Calculated properties

* MgF2(100)/Si(110) stack, fit 2: r²SCAN+rVV10 work of separation (WoS) 0.655 J/m^2, minimum interfacial distance 1.73 angstrom, interface dipole potential -0.956 eV
* amorphous Y0.5Zr0.5O1.27N0.32 on 4H-SiC: r²SCAN with hybrid band edges (remark: a learned potential made the glass) valence band lineup (4H-SiC measured from Y0.5Zr0.5O1.27N0.32) 1.42 eV
* monoclinic ZrO2(11-1) contacted by PtGe2(010): r²SCAN+rVV10 with HSE06 band edges (remark: this method failed a lab check: a barrier's change between two metals on one substrate) electron injection barrier 1.34 eV, hole injection barrier 3.86 eV
* Ba2ZrO4(001)/BaZrO3(100) interface: r²SCAN+rVV10 with HSE06 band edges valence band lineup (Ba2ZrO4 measured from BaZrO3) 0.0950 eV, conduction band lineup (Ba2ZrO4 measured from BaZrO3) 0.0258 eV
* Sr3BiN(100)/Ba3GeO(010) stack, fit 2: r²SCAN+rVV10 work of separation (WoS) 1.72 J/m^2, minimum interfacial distance 2.55 angstrom, interface dipole potential -0.0165 eV
* Pa(101)/SrCaSi(101) stack, fit 3: r²SCAN+rVV10 minimum interfacial distance 3.04 angstrom, interface dipole potential 1.27 eV
* CdxMg1−xS (x = 0.6875)/HgxZn1−xS (x = 0.6875) heterojunction, coherently strained to (001)-oriented MgS0.4375Se0.5625: HSE06 with spin–orbit coupling conduction band lineup (Hg0.6875Zn0.3125S measured from Cd0.6875Mg0.3125S) -0.992 eV, valence band lineup (Cd0.6875Mg0.3125S measured from Hg0.6875Zn0.3125S) -0.698 eV, calculated band gap Eg of Cd0.6875Mg0.3125S 2.70 eV, calculated band gap Eg of Hg0.6875Zn0.3125S 1.01 eV
* KPrS2(0001)/WSe2(0001) interface: r²SCAN+rVV10 with HSE06 band edges (remark: 4f levels left out) valence band lineup (KPrS2 measured from WSe2) 0.732 eV, conduction band lineup (KPrS2 measured from WSe2) 2.39 eV
* Si/Si0.71875Ge0.1875Sn0.09375 on Ge(001): HSE06 with spin–orbit coupling calculated band gap Eg of Si 0.469 eV
* Fm-3m Au(110) on Pnma Nd2S3(101): r²SCAN+rVV10 with HSE06 band edges (remark: this method failed a lab check: a barrier's change between two metals on one substrate; 4f levels left out) electron injection barrier 0.359 eV, hole injection barrier 1.07 eV
* AlN(10-10)/ZnO(10-10) stack: r²SCAN+rVV10 work of separation (WoS) 3.75 J/m^2, minimum interfacial distance 1.83 angstrom, interface dipole potential 0.0255 eV
* Pt(110)/Cu3TaS4(110) stack, fit 2: r²SCAN+rVV10 minimum interfacial distance 2.30 angstrom, interface dipole potential -0.635 eV
* Cs2ZrO3 [#63]: DD-RSH-CAM calculated Eg (DD-RSH-CAM) 7.16 eV
* P63/mmc MoTe2(0001) on Fm-3m Li2O(111): r²SCAN+rVV10 work of separation (WoS) 0.311 J/m^2, minimum interfacial distance 3.00 angstrom, interface dipole potential 0.529 eV
* Fm-3m Ag(100) on C2/m TiO(20-1): r²SCAN+rVV10 work of separation (WoS) 1.93 J/m^2, minimum interfacial distance 2.49 angstrom, contact potential difference V_CPD 1.49 eV
* BaSe(100)/hexagonal MoTe2(0001) stack: r²SCAN+rVV10 work of separation (WoS) 0.340 J/m^2, minimum interfacial distance 3.68 angstrom, interface dipole potential -0.493 eV